Simulation summary

- β-trisilicon tetranitride in P63/m, N-site C (CN), at the N site with 3 Si neighbors (average distance 1.73 Å), spin moment 1 μB in the 0 charge state and 0 μB in the -1 charge state, with the -1 charge state in a metastable structure: hybrid DFT (HSE06) mass-weighted displacement ΔQ between the charge states (0/-1) 0.97 amu^½ Å, largest displacement of an atom between the charge states (0/-1) 0.10 Å
- MnP-type PdGe in Pnma, r2SCAN structure, axes b < a < c: DFT-PBEsol product ρλ of resistivity and mean free path (constant mean free path, along a) 13.5 ×10⁻¹⁶ Ω m², product ρλ of resistivity and mean free path (constant mean free path, along b) 14.2 ×10⁻¹⁶ Ω m², product ρλ of resistivity and mean free path (constant mean free path, along c) 19.5 ×10⁻¹⁶ Ω m², product ρλ of resistivity and mean free path (constant mean free path, from the conductivity's mean over directions) 15.3 ×10⁻¹⁶ Ω m²
- amorphous InGaZnO4 (cooled at 3 K/ps), O atom (bonded to 2 In, 1 Ga and 1 Zn at 1.91 to 2.54 Å), defect-free, quenched sample 8: LAK on r2SCAN geometries (remark: such values missed their lab check; a learned potential made the glass) quadrupole coupling C_Q of ¹⁷O 3.65 MHz
- single Ti adatom on a suspended Sb monolayer with the buckled hexagonal structure: hybrid DFT (HSE06) (remark: such sites, shapes and spins missed their lab check) net spin moment (charge +1) 1 μB, distance from the Ti atom to its nearest neighbour, Sb (charge +1) 2.74 Å, Bader charge of the Ti atom (charge +1) 1.26 e, net spin moment (charge 0) 2 μB, distance from the Ti atom to its nearest neighbour, Sb (charge 0) 2.71 Å, Bader charge of the Ti atom (charge 0) 1.14 e
- diamond cubic Si in Fd-3m, B on Si's site next to interstitial C, charge +1, C3v symmetry, atom: the defect's C, with 1 B and 3 Si as neighbours: DFT (r2SCAN) (remark: the structure may be metastable in r2SCAN) on-site force constant (stiffest axis, with all other atoms held) 41.4 eV/Å², on-site force constant (middle axis, with all other atoms held) 9.23 eV/Å², on-site force constant (softest axis, with all other atoms held) 8.62 eV/Å²
- amorphous In-Ga-Zn-O (In:Ga:Zn = 1:3:2), Zn atom (bonded to 4 O at 1.92 to 2.15 Å), defect-free quenched configuration #1: HSE06 on r2SCAN geometries (remark: such values missed their lab check; a learned potential made the glass) quadrupole coupling C_Q of ⁶⁷Zn 22.8 MHz
- gas-phase reaction MgCp(OiPr) → MgCp + OiPr: ωB97M-V//PBE0-D3(BJ) (remark: not checked against measurements) bond dissociation enthalpy at 298 K 405.6 kJ/mol, Gibbs energy of reaction at 298 K and 1 bar 363 kJ/mol, Gibbs energy of reaction at 500 K and 1 bar 330 kJ/mol, Gibbs energy of reaction at 700 K and 1 bar 297 kJ/mol
- amorphous HfO2 with 6.7 OH per 100 Å² of surface, reaction [C4H9S]* + MoCl5 → Cl* + [C4H9S]MoCl4 at a full inhibitor layer of butanethiol (bound by BuSH + OH* → C4H9S* + H2O; 3.3 per nm²), A = 1.19 nm² per cell: rev-vdW-DF2//r2SCAN+rVV10 (remark: not checked against measurements; in the adsorbed product the ligand only bridges to the surface; one patch of a glass that a learned potential made) reaction energy (from the separated reactants to the adsorbed products) -1.55 eV